First-principles data

Within r²SCAN+rVV10, the neutral tellurium vacancy (VTe) in monoclinic Zn₃Al₂Te₆ (zinc aluminum telluride) (C2, no. 5) is found to have a ΔM_tot per vacancy of 0.00 μB.
Within HSE06+D3, the neutral sulfur vacancy (VS) in trigonal Bi₂Ge₂S₅ (P3̄m1, no. 164) is found to have a ΔM_tot per vacancy of 0.00 μB.
The neutral selenium vacancy (VSe) in rhombohedral Bi₂Sn₃Se₆ (bismuth tin selenide) (R3̄m, no. 166) was studied in r²SCAN+rVV10, where its ΔM_tot per vacancy equals 0.00 μB.
The neutral oxygen vacancy (VO) in orthorhombic LuPa₂O₆ (lutetium protactinium oxide) (Immm, no. 71) was studied in r2SCAN, where its ΔM_tot per vacancy equals -0.03 μB.
The neutral zinc vacancy (VZn) in B2 LuZn was studied in r2SCAN, where its ΔM_tot per vacancy equals 0.00 μB.
Within r²SCAN+U, a neutral O vacancy in MgNiSiO4 (Pnma) is found to have a ΔM_tot per vacancy of 0.00 μB.
The neutral manganese vacancy (VMn) in tetragonal intermetallic MnAl₄ (I4/m, no. 87) was studied in r2SCAN, where its ΔM_tot per vacancy equals 3.25 μB.
Within r2SCAN, the neutral indium vacancy (VIn) in orthorhombic intermetallic MgAu₁₄In (Amm2, no. 38) is found to have a ΔM_tot per vacancy of 0.00 μB.
The neutral silver vacancy (VAg) in pirquitasite (Ag₂ZnSnS₄) (I4̄, no. 82) was studied in r2SCAN, where its ΔM_tot per vacancy equals 0.00 μB.
Within HSE06, a neutral O vacancy in Li2GeO3 (Cmc21) is found to have a ΔM_tot per vacancy of 0.00 μB.
A neutral Mg vacancy in Mg5Te4S (I-4m2) was studied in r²SCAN+rVV10, where its ΔM_tot per vacancy equals 0.00 μB.
Within r²SCAN+rVV10, a neutral Ga vacancy in GaAlSb2 (I-42d) is found to have a ΔM_tot per vacancy of 0.00 μB.